DFT results

amorphous InGaZnO4 (cooled at 270 K/ps), O atom (bonded to 2 In and 2 Zn; 3.83 Å from the defect) at an O vacancy holding one H (charge +1; as H on metal; the missing O was bonded to 1 In, 1 Ga and 2 Zn; nearest metals Zn at 1.6 Å, In at 2.2 Å, Zn at 2.6 Å, Ga at 3.1 Å and In at 3.4 Å) by LAK on r²SCAN geometries (remark: such values missed their lab check; a learned potential made the glass; includes a lasting rearrangement of the glass; the sign means little, as η is near 1) → C_Q (e²qQ/h) of ¹⁷O -2.79 MHz